Simulation summary

Calculations on calcite-type GaBO$_3$ with r2SCAN meta-GGA yield an rms displacement of Ga along c at 298 K of 0.059 Å, an rms vibrational amplitude of gallium in a direction perpendicular to c at 298 K of 0.056 Å, an rms displacement of B along c at 298 K of 0.069 Å, an rms vibrational amplitude of boron in a direction perpendicular to c at 298 K of 0.057 Å, an rms displacement of O along c at 298 K of 0.073 Å and an rms vibrational amplitude of oxygen in a direction perpendicular to c at 298 K of 0.059 Å.